Simulation summary

Task: estimate the PBEsol result for Li2NbBiO6 (R-3) (-3% biaxial strain in the (11-20) plane).
Answer: E_strain 17.29 meV atom⁻¹ and average of the two in-plane principal stresses (tension taken as positive) -8.531 GPa

Q: What does r2SCAN give for a sheet of SbVC2 (+2.4% biaxial strain in its plane)?
A: The E_strain is 19.04 meV atom⁻¹ and the mean in-plane stress (σ_xx + σ_yy)/2 (negative in compression) is 5.319 N/m.

Q: What does SevenNet-l3i5 (machine-learned potential) give for ordered Mg0.4Zn0.6O (Cm) (+0.5% uniaxial strain along [100])?
A: The E_strain is 0.148 meV atom⁻¹ and the longitudinal stress in uniaxial tension (+) or compression (−) is 0.770 GPa.

Task: estimate the PBEsol result for cubic LaAlO3 (Pm-3m) (+1.5% biaxial strain in the (110) plane).
Answer: E_strain 6.329 meV atom⁻¹ and average of the two in-plane principal stresses (tension taken as positive) 6.434 GPa

Task: estimate the MACE-MPA-0 (machine-learned potential) result for RuFe2Pd (P4/mmm) (-2.4% uniaxial strain along [100]).
Answer: E_strain -0.139 meV atom⁻¹ and longitudinal stress in uniaxial tension (+) or compression (−) 1.642 GPa

Task: estimate the PET-OMAD-S (machine-learned potential) result for 4H-SiC (P63mc) (-2.4% biaxial strain in the (0001) plane).
Answer: E_strain 22.27 meV atom⁻¹ and average of the two in-plane principal stresses (tension taken as positive) -14.95 GPa

Task: estimate the PET-MAD-S 1.6 (machine-learned potential) result for B2 NiAl (-0.75% biaxial strain in the (111) plane).
Answer: E_strain 1.541 meV atom⁻¹ and average of the two in-plane principal stresses (tension taken as positive) -2.808 GPa

Task: estimate the MACE-MPA-0 (machine-learned potential) result for SnHf5N8 (R-3m) (-1% biaxial strain in the (0001) plane).
Answer: E_strain 2.813 meV atom⁻¹ and average of the two in-plane principal stresses (tension taken as positive) -3.432 GPa

Q: What does PBEsol give for FeMnPtNi (Pmmm) (+3% biaxial strain in the (001) plane, other dimensions held) (remark: doubtful)?
A: The E_strain is 26.64 meV atom⁻¹.

Task: estimate the MACE-MPA-0 (machine-learned potential) result for L12 PdPt3 (+3.6% shear strain between [110] and [001]).
Answer: E_strain 5.032 meV atom⁻¹ and shear stress 2.892 GPa

Q: What does r2SCAN give for Ti2PtPdSi2 (Pmn21) (+1% biaxial strain in the (100) plane)?
A: The E_strain is 2.516 meV atom⁻¹ and the average of the two in-plane principal stresses (tension taken as positive) is 2.868 GPa.

Task: estimate the MACE-MPA-0 (machine-learned potential) result for Co2Ni2CuPd (P3m1) (-2% uniaxial strain along [0001]).
Answer: E_strain 4.543 meV atom⁻¹ and longitudinal stress in uniaxial tension (+) or compression (−) -6.082 GPa

Task: estimate the PBEsol result for ordered InP0.875As0.125 (Fmm2) (+2% biaxial strain in the (001) plane, other dimensions held).
Answer: E_strain 8.824 meV atom⁻¹ and average of the two in-plane principal stresses (tension taken as positive) 2.628 GPa

Task: estimate the r2SCAN result for YSc5In2N8 (R3m) (+4.5% uniaxial strain along [11-20]) (remark: doubtful).
Answer: E_strain 23.66 meV atom⁻¹

Q: What does MACE-MPA-0 (machine-learned potential) give for TiMo3N4 (P2/m) (-2.4% biaxial strain in the (100) plane)?
A: The E_strain is 25.75 meV atom⁻¹ and the average of the two in-plane principal stresses (tension taken as positive) is -17.58 GPa.

Task: estimate the LDA result for ZrTiSe4 (P2/m) (+3% biaxial strain in the (100) plane).
Answer: E_strain 16.28 meV atom⁻¹ and average of the two in-plane principal stresses (tension taken as positive) 3.836 GPa